Computed values

crystal & case & method & remark & shortest bond length Hf-O [Å] & longest bond length Hf-O [Å] & bond length Hf-O (to the adsorbate) [Å] \\
\hline
bare monoclinic HfO2(001) & surface Hf atom (bonded to 6 O, and to O of the adsorbate; 1.1 Å below the adsorbate-free surface's top heavy atom) beside intact adsorbed H2O, coverage 0.95 per nm² & r²SCAN+rVV10 & the surface is metastable, as it has a lower form; at best metastable, as a reacted form is lower & 2.00 & 2.56 & 2.50 \\